DFT results

Compound; Symmetry; System; Functional; Remark; Result
Si(NH₂)₃–N(CH₃)SiH₃ + H₃O⁺(aq) (Si–N acid hydrolysis, SiCN cluster model); -; 3 added explicit waters, c(etchant) = 1 mol/L, along the associative path; ωB97M-V/C-PCM//B3LYP-D4; this method missed its lab check; "Gibbs energy of the seventh transition state relative to the separated reactants (Si-N breaks, 25 °C) -57.5 kJ/mol; free energy of the product complex with respect to the isolated reactants at 25 °C -142.5 kJ mol⁻¹"
bare Pt(111); -; "reaction Ru(tmm)(CO)3 → C7H5O3Ru* + H* (by C-H scission; Ru(tmm)(CO)3 = tricarbonyl(trimethylenemethane)ruthenium) at a full inhibitor layer of aniline (bound by aniline → aniline*; 1.8 per nm²), 1.67 nm² cell"; optB88-vdW//r²SCAN+rVV10; "not checked against measurements; no path to this product was searched; the inhibitors move aside, over an unknown barrier"; ΔE_r for forming the adsorbed products from the non-interacting reactants -1.81 eV
amorphous InGaZnO₄ (quenching rate = 3 K/ps) containing one interstitial H₂ molecule; -; -; HSE06 (relaxed in HSE06); "a learned potential made the glass; not checked against measurements"; "site-to-site standard deviation of the lowest barrier for splitting H₂ into one metal-bonded hydrogen and a hydroxyl group in a single hop (sites beside voids, charge 0) 0.25 eV; standard deviation σ over sites neighbouring voids of the smallest energy barrier for H₂ to reach another site in one jump in the 0 charge state 0.38 eV"
surface reaction SiCl₃CH₃(ad) → CH₃(ad) + SiCl₃(ad) on Si-terminated MoSi₂(101̄1) (hexagonal phase); -; -; harmonic transition-state theory on rev-vdW-DF2; this method missed its lab check on barriers; "log10(k_f/s⁻¹) at 200 °C -9.2; log10(k_f/s⁻¹) at 300 °C -5.2; log10(k_f/s⁻¹) at 400 °C -2.5; log10 of the site-normalized backward rate constant in s⁻¹ at unit coverages, 300 °C -7.0; log₁₀ of the surface reaction probability per collision from the gas phase at 300 °C -17.6"
the aqueous oxidation of the Si-Si bond of SiH2(OH)-SiF3 (a cluster model of silicon) by H2O2; -; 3 further explicit waters, etchant at 1 mol/L, multistep oxidation; r²SCAN-D4/SMD//B3LYP-D4; this method missed its lab check; "ΔG(separated reactants → reactant complex) at 25 °C 17.3 kJ mol⁻¹; first transition-state free energy with respect to infinitely separated reactants (silicon–oxygen bond formation and hydrogen transfer, 25 °C) 9.0 kJ mol⁻¹; ΔG of the pre-cleavage intermediate measured from the separated reactants at 25 °C 10.7 kJ mol⁻¹; relative Gibbs energy of TS2 at 25 °C (forming Si-O, breaking Si-Si and O-O, transferring H, separated reactants = 0) 1.0 kJ mol⁻¹; free energy of the product complex with respect to the isolated reactants at 25 °C -562.0 kJ mol⁻¹"
otherwise H-covered Si(110); -; band of the bend of SiH bonded to three Si (4 modes per cell) at the reacting site after the step SiH2Cl2(g) → SiH2Cl* + Cl* (at two bonded surface atoms (bare Si and bare Si)), 1.3 nm² cell; r²SCAN+rVV10; the product may have lower forms; "ω_harm (lowest mode of the band) 596 1/cm; harmonic wavenumber of the highest mode in the band 654 1/cm"
α-GaN; -; Sc at the Ga position (Sc(Ga)), using elemental reference phases for the atomic chemical potentials; r²SCAN with HSE06 band edges; not checked against measurements; "formation energy with the Fermi level at midgap -1.97 eV; favoured charge state with the Fermi energy at the middle of the band gap 0.00 e"
the gas-phase ion-pair formation e⁻ + TiF2(NH3) → TiF2⁻ + NH3⁺ + e⁻; -; -; B2GP-PLYP-D3(BJ)//ωB97X-D3(BJ); not checked against measurements; minimum energy thermochemically required for the reaction at 0 K 10.27 eV
a-HfO₂ with an OH site density of 6.7 sites/nm²; -; reaction O-H* + SiMe3(OMe) → O-SiMe3* + MeOH (SiMe3(OMe) = methoxytrimethylsilane), A = 1.19 nm², P = 10 Pa; transition-state theory on optB88-vdW//r²SCAN+rVV10; "not checked against measurements; one patch of a glass that a learned potential made"; "Arrhenius activation energy for product desorption into the gas phase at 250 °C 0.64 eV; 250 °C desorption rate constant of the gaseous product, as log10(k/s⁻¹) 12.1"
bare Cu(111); -; "reaction RuCp2 → C10H9Ru* + H* (by C-H scission; RuCp2 = bis(cyclopentadienyl)ruthenium) at a full inhibitor layer of pyridine (bound by pyridine → C5H4N* + ½ H2; 4.7 per nm²), 1.48 nm² cell"; rev-vdW-DF2//r²SCAN+rVV10; "not checked against measurements; from a constrained structure, not a true saddle; the inhibitors move aside, over an unknown barrier"; "ΔE_TS (vs. separated reactants) 4.21 eV; reaction barrier from the adsorbed state 4.73 eV; inhibitor-induced shift in transition-state energy (inhibited minus uninhibited surface, each at its best site) 3.75 eV"
adsorbed W(CH₃NCH₂) on W(110); -; -; rev-vdW-DF2; this method missed its lab check; ΔE_f [W(s), CH₄(g), NH₃(g), H₂(g) reference] 1.89 eV
α-quartz SiO₂; -; B-vacancy pair (B(Si)–V(O)), charge 0, spin 1/2, about C1 symmetry, nucleus: O with 2 Si at 1.61 to 1.62 Å, 1.62 Å from the atom with the most spin, the higher in isotropic coupling's size of 2 such; DD-PBE0 on HSE06 geometries; -; "a_iso(¹⁷O) -90.9 MHz; axial component of the ¹⁷O hyperfine tensor, (A∥ − A_iso)/2 -7.95 MHz; ¹⁷O NQCC -5.57 MHz; local spin population from Voronoi analysis 0.056 electrons"
4H-SiC; P63mc; Cu on C's site, 4H polytype, quasi-cubic (k) C site, neutral, 3 unpaired electrons; r2SCAN; -; "Cu self-force constant along the softest principal axis 19.3 eV/Å²; intermediate principal on-site spring constant k_mid of copper 19.3 eV/Å²; Cu self-force constant along the stiffest principal axis 19.4 eV/Å²"
clean TiSi₂(001) with the C54 structure; -; "MoCl5 adsorbed on a full inhibitor layer of butanal (bound by butanal → C4H7O* + H*; 3.8 per nm²), simulation cell cross-section 1.57 nm²"; transition-state theory on optB88-vdW//r²SCAN+rVV10; "not checked against measurements; the inhibitors move aside, over an unknown barrier; the slab has a lower form; with estimated vibrations"; "Arrhenius activation energy E_a,des for desorption of the intact molecule, T = 400 °C 2.50 eV; decadic logarithm of the molecular desorption rate constant in s⁻¹ at 250 °C -4.7; decadic logarithm of the molecular desorption rate constant in s⁻¹ at 400 °C 0.7; decadic logarithm of the molecular desorption rate constant in s⁻¹ at 550 °C 4.1"
an extra H atom in amorphous Ti35Si22N43; -; mean over cells, no tunneling; PBEsol + harmonic transition-state theory on rescaled r²SCAN geometries and vibrations; "not checked against measurements; for H in metallic glasses such barriers are mostly above the measured ones; a learned potential made the glass; may be off by several orders of magnitude"; "log10 of the diffusion coefficient in m²/s at 25 °C -26.8; log10 of the diffusion coefficient in m²/s at 100 °C -22.7; log10 of the diffusion coefficient in m²/s at 400 °C -15.3"
electron attachment to an isolated C₂F₅COF molecule with dissociation into neutral CF₂CFO and the CF₃⁻ anion; -; parent molecule: pentafluoropropionyl fluoride; ωB97M-V//ωB97X-D3(BJ); not checked against measurements; minimum energy thermochemically required for the reaction at 0 K 1.77 eV
pair of neutral In and La atoms in vacuum; -; lowest unrestricted SCF solution located; scalar-relativistic MP2; unlike r2SCAN's; net number of unpaired electrons at 2.4 Å 0.00
gaseous SiF2; -; name: silicon difluoride; r²SCAN-D4//ωB97X-D3(BJ); -; adiabatic ionisation potential (AIP) 10.44 eV
β-Si₃N₄ (101̄0) with surface densities of 4.5 nm⁻² for NH₂ and 4.5 nm⁻² for NH; -; "surface N atom (bonded to 2 H and Si; accepting an H bond from N, donating an H bond to N; level with the surface's top heavy atom; one of 6 alike)"; HSE06 ΔSCF on r²SCAN+rVV10 geometries; its lab check passed, but had no case like this; "N 1s BE (vs. E_vac, one-point calibration to experiment) 402.47 eV; E_B(N 1s) − E_B(substrate N 1s) 1.07 eV"
H_i near the a-HfO₂/a-InGaZn₄O₇ interface; -; distance to interface 2 = 5.8 Å, in a-HfO₂, CN(O) = 1 at q = +1, CN(Hf) = 2 at q = -1; TASK; "one site in one model; shallow levels aren't counted; its depth differs with its charge"; stable charge state across the a-InGaZn₄O₇ band gap 1 e
Sb-substituted 4H-SiC (P63mc, 2.08% of C atoms replaced, dopant density 1.0×10²¹ cm⁻³); -; dopants: neutral and periodic, site: hexagonal, neighbors: 4 Si, lattice: undoped r2SCAN, site symmetry: 3m, SOC: off; TASK on r²SCAN geometries; "not checked against measurements; another form is close in energy, and other methods may prefer it"; root-mean-square matrix element for electron scattering by dopants, multiplied by the cell volume, at wavevector transfer 1.18 Å⁻¹ and 0.00 eV from the band edge 110 eV Å³
the gas-phase dissociation Ag(MeCp) → Ag + MeCp; -; -; PBE0-D3(BJ)//ωB97X-D3(BJ); not checked against measurements; bond dissociation energy D_0 1.33 eV
gaseous ZnEt2(thf); -; name: diethyl(tetrahydrofuran)zinc; PBE0-D3(BJ)//ωB97X-D3(BJ); "not checked against measurements; the ion is at best metastable; a dipole-bound anion wouldn't show in this basis"; adiabatic electron affinity for forming the anion as weakly bound fragments -0.41 eV
an N dangling bond (backed by two Si and one Ga) near the interface of Si3N4 on the polar faces of GaN; -; 1.3 Å into the amorphous Si3N4 from interface 1, the Ga face, (0001), of GaN against Si3N4, total charge 0, reaction: N-H + H′2 → N-H′ + HH′; HSE06; "one path at one site in one model; an end point may not be fully relaxed; more than one step, with one saddle converged; not checked against measurements"; forward activation energy 1.23 eV
pair of neutral Cl and Ru atoms in vacuum; -; lowest-energy state found, with respect to the isolated atoms; scalar-relativistic Hartree-Fock; not checked against measurements; "pair potential V(r) at r = 1.2 Å 44.76 eV; pair potential V(r) at r = 1.3 Å 29.32 eV; pair potential V(r) at r = 1.4 Å 18.92 eV; pair potential V(r) at r = 1.5 Å 11.70 eV; pair potential V(r) at r = 1.6 Å 6.811 eV; pair potential V(r) at r = 1.8 Å 1.288 eV"
sapphire (Al₂O₃); -; interstitial Na (Naᵢ) diffusion, path: the lowest for long-range travel within one plane, charge +1; HSE06; not checked against measurements; "E_mig 2.60 eV; pressure derivative of the migration barrier, dE_m/dP 5.7 Å3; biaxial strain sensitivity of the activation energy for migration, (001) plane, tension positive -49 meV/%; (∂E_m/∂ε)_min over orientations, uniaxial stress along [100], tension positive -63 meV/%; (∂E_m/∂ε)_max over orientations, uniaxial stress along [100], tension positive 12 meV/%"
V_O near the a-Al₂O₃/a-InGaZnO₄ interface; -; 3.1 Å deep in a-Al₂O₃ from interface 2, bonded to 3 Al, for E_F at the valence band edge of a-InGaZnO₄ and O₂ molecules as the reservoir; r2SCAN; "one site in one model; not converged with the cell's size; a lower structure may be missing; not checked against measurements"; ΔE_f, charge state +2 -0.05 eV
Sc substituting for Al at the Σ11 (113)[1-10] symmetric tilt grain boundary in L12 Al3Sc; -; 0.9 solutes per nm² of boundary; PBEsol + Landauer transport; "the same calculation in r2SCAN missed its lab check on pure metals' clean boundaries; may not be converged"; "excess specific resistance relative to the clean boundary -0.13 fΩ m²; area-specific resistance 1.58 fΩ m²; mean reflection coefficient for electrons 47.6 %; area-normalised Landauer conductance, G/A 0.3008 ×10¹⁵ S/m²"
gas-phase dissociative ionization e⁻ + GeH2(tBu) → GeH2⁺ (as loosely held pieces) + tBu + 2 e⁻; -; -; r²SCAN-D4//ωB97X-D3(BJ); not checked against measurements; minimum energy thermochemically required for the reaction at 0 K 10.67 eV
acac/Mo(321); -; 1.11 nm² cell, acac: acetylacetonate; optB88-vdW//rev-vdW-DF2; "not checked against measurements; at best metastable in rev-vdW-DF2; a forced packing, past saturation"; mean formation energy per adsorbate at 5.4 per nm², referenced to CH₄(g), H₂O(g) and H₂(g) 3.84 eV
B on the Si site at the (011) twin boundary in MnP-type NiSi; -; 1 solute atom per 0.66 nm²; PBEsol; not checked against measurements; change in Griffith work of interfacial separation per solute atom (Rice-Wang, negative if embrittling), solute at the energetically preferred site on either fracture surface -0.55 eV
N substituting for one Ti atom at a depth of 0.4 Å in Si/Ti-terminated TiSi(210); -; axes b < c < a, N relaxes off the site; BEEF-vdW on rescaled rev-vdW-DF2 geometries; the same calculation in rev-vdW-DF2 missed its lab check on pure metals; "N-on-Ti defect formation energy E_f (chemical potentials: gas-phase NH₃ − 3/2 H₂ for N, elemental solid for Ti) 2.94 eV; E_segr from a like site at 5.1 Å depth to this site (negative if exothermic) -1.14 eV"